Simulation summary

a-GaZnO (Ga:Zn = 1:1), O atom (bonded to 2 Ga and 1 Zn; 3.70 Å from the defect) at an O vacancy holding one H (charge -1; as H on metal; the missing O was bonded to 2 Ga and 1 Zn; nearest metals Ga at 1.7 Å, Ga at 2.0 Å, Zn at 2.2 Å, Ga at 3.6 Å and Ga at 3.6 Å) | DFT (r2SCAN) (remark: not checked against measurements; a learned potential made the glass; metals trap two of the electrons; without the cell's charged background, about 0.2 eV higher per unit of positive charge; with the core hole its sign may differ) | O 1s binding energy shift in the initial-state approximation, relative to the O mean in the pristine film 0.22 eV | defect-induced initial-state shift in the O 1s binding energy of the same atom 0.00 eV
a-InZnO (In:Zn = 2:1), O atom (bonded to 2 In and 2 Zn; 3.19 Å from the defect) at interstitial H (charge -1; as H on metal; nearest metals In at 1.8 Å, In at 1.9 Å, In at 3.0 Å, In at 3.4 Å and Zn at 3.7 Å) | DFT (r2SCAN) (remark: not checked against measurements; a learned potential made the glass; usually not the lowest form at this charge; includes a lasting rearrangement of the glass; without the cell's charged background, about 0.2 eV higher per unit of positive charge; with the core hole its sign may differ) | O 1s binding energy shift in the initial-state approximation, relative to the O mean in the pristine film 0.48 eV | defect-induced initial-state shift in the O 1s binding energy of the same atom 0.34 eV
amorphous In-Ga-Zn oxide (In:Ga:Zn = 2:3:1), O atom (bonded to 3 In and 1 Zn; 3.75 Å from the defect) at an O vacancy with one H 6.0 Å away (charge -1; as H on metal; the missing O was bonded to 1 In and 2 Ga; the metals nearest to the vacant site are In at 2.0 Å, Zn at 2.3 Å, Ga at 2.5 Å, Ga at 3.0 Å and In at 3.1 Å) | DFT (r2SCAN) (remark: not checked against measurements; a learned potential made the glass; it may ionize in a larger cell; metals trap two of the electrons, and in HSE06 such forms are almost never as stable as charge +1; without the cell's charged background, about 0.2 eV higher per unit of positive charge; with the core hole its sign may differ) | O 1s binding energy shift in the initial-state approximation, relative to the O mean in the pristine film -0.02 eV | defect-induced initial-state shift in the O 1s binding energy of the same atom 0.33 eV
amorphous In-Zn oxide (In:Zn = 1:2), O atom (bonded to 1 In and 3 Zn; 2.76 Å from the defect) at an O vacancy holding two H (charge 0; as two H on metals; the missing O was bonded to 2 In and 2 Zn; nearest metals Zn at 1.9 Å, In at 2.4 Å, Zn at 2.6 Å, In at 2.8 Å and Zn at 3.0 Å) | DFT (r2SCAN) (remark: not checked against measurements; a learned potential made the glass; with the core hole its sign may differ) | O 1s binding energy shift in the initial-state approximation, relative to the O mean in the pristine film 0.07 eV | defect-induced initial-state shift in the O 1s binding energy of the same atom 0.01 eV
amorphous In-Zn oxide (In:Zn = 1:5), O atom (bonded to 4 Zn; 2.97 Å from the defect) (the lower in shift of 2 such) at an O vacancy holding one H (charge +1; as H on metal; the missing O was bonded to 4 Zn; nearest metals Zn at 1.9 Å, Zn at 2.0 Å, Zn at 2.0 Å, Zn at 2.6 Å and In at 3.0 Å) | DFT (r2SCAN) (remark: not checked against measurements; a learned potential made the glass; without the cell's charged background, about 0.2 eV higher per unit of positive charge; with the core hole its sign may differ) | O 1s binding energy shift in the initial-state approximation, relative to the O mean in the pristine film 0.17 eV | defect-induced initial-state shift in the O 1s binding energy of the same atom 0.10 eV
amorphous 1:1:4 indium-gallium-zinc oxide, O atom (neighbours Zn at 1.84 Å (which has 3 O), Zn at 1.96 Å (5 O), In at 2.13 Å (5 O)), defect-free quenched configuration #5 | DFT (r2SCAN) (remark: not checked against measurements; a learned potential made the glass) | O 1s binding energy shift in the initial-state approximation, relative to the O mean in the pristine film -0.13 eV
amorphous Ga-Zn oxide (Ga:Zn = 5:1), O atom (bonded to 2 Ga and 1 Zn; 3.32 Å from the defect) at an O vacancy holding one H (charge +1; as H on metal; the missing O was bonded to 3 Ga; nearest metals Ga at 1.6 Å, Ga at 2.0 Å, Ga at 3.0 Å, Ga at 3.1 Å and Zn at 3.3 Å) | DFT (r2SCAN) (remark: not checked against measurements; a learned potential made the glass; includes a lasting rearrangement of the glass; without the cell's charged background, about 0.2 eV higher per unit of positive charge; with the core hole its sign may differ) | O 1s binding energy shift in the initial-state approximation, relative to the O mean in the pristine film -0.31 eV | defect-induced initial-state shift in the O 1s binding energy of the same atom -0.21 eV
a-InZnO (In:Zn = 5:1), O atom (neighbours Zn at 1.89 Å (which has 4 O), In at 2.07 Å (5 O), In at 2.14 Å (5 O), In at 2.34 Å (4 O); 2.79 Å from the defect) at an O vacancy (charge 0; the missing O was bonded to 3 In; nearest metals In at 1.5 Å, In at 1.9 Å, In at 2.7 Å, In at 2.8 Å and Zn at 2.9 Å) | DFT (r2SCAN) (remark: not checked against measurements; a learned potential made the glass; with the core hole its sign may differ) | O 1s binding energy shift in the initial-state approximation, relative to the O mean in the pristine film 0.30 eV | defect-induced initial-state shift in the O 1s binding energy of the same atom 0.98 eV
amorphous 1:3:2 indium-gallium-zinc oxide, O atom (bonded to 2 Ga and 1 Zn; 3.44 Å from the defect) at an O vacancy (charge 0; the missing O was bonded to 2 In, 1 Ga and 1 Zn; nearest metals In at 1.8 Å, Zn at 1.9 Å, In at 2.3 Å, Zn at 3.2 Å and Ga at 3.2 Å) | DFT (r2SCAN) (remark: not checked against measurements; a learned potential made the glass; includes a lasting rearrangement of the glass; with the core hole its sign may differ) | O 1s binding energy shift in the initial-state approximation, relative to the O mean in the pristine film 0.18 eV | defect-induced initial-state shift in the O 1s binding energy of the same atom -0.13 eV
amorphous In2O3, O atom (bonded to 4 In; 2.65 Å from the defect) at interstitial H (charge -1; as H on metal; nearest metals In at 1.9 Å, In at 2.0 Å, In at 2.8 Å, In at 3.0 Å and In at 3.3 Å) | DFT (r2SCAN) (remark: not checked against measurements; a learned potential made the glass; usually not the lowest form at this charge; without the cell's charged background, about 0.2 eV higher per unit of positive charge; with the core hole its sign may differ) | O 1s binding energy shift in the initial-state approximation, relative to the O mean in the pristine film 0.37 eV | defect-induced initial-state shift in the O 1s binding energy of the same atom 0.03 eV
a-InZnO (In:Zn = 1:3), O atom (bonded to 1 In and 3 Zn; 3.50 Å from the defect) at an O vacancy holding two H (charge +2; as one H on metal and a hydroxyl; the missing O was bonded to 1 In and 3 Zn; nearest metals In at 1.9 Å, Zn at 2.2 Å, Zn at 2.2 Å, Zn at 2.3 Å and In at 3.3 Å) | DFT (r2SCAN) (remark: not checked against measurements; a learned potential made the glass; without the cell's charged background, about 0.2 eV higher per unit of positive charge; with the core hole its sign may differ) | O 1s binding energy shift in the initial-state approximation, relative to the O mean in the pristine film -0.02 eV | defect-induced initial-state shift in the O 1s binding energy of the same atom -0.11 eV
a-GaZnO (Ga:Zn = 2:1), O atom (bonded to 3 Ga; 3.05 Å from the defect) at interstitial H (charge -1; as a hydroxyl; nearest metals Ga at 2.4 Å, Zn at 2.4 Å, Zn at 2.5 Å, Ga at 3.0 Å and Ga at 3.4 Å) | DFT (r2SCAN) (remark: not checked against measurements; a learned potential made the glass; metals trap two of the electrons; includes a lasting rearrangement of the glass; without the cell's charged background, about 0.2 eV higher per unit of positive charge; with the core hole its sign may differ) | O 1s binding energy shift in the initial-state approximation, relative to the O mean in the pristine film 0.74 eV | defect-induced initial-state shift in the O 1s binding energy of the same atom 0.15 eV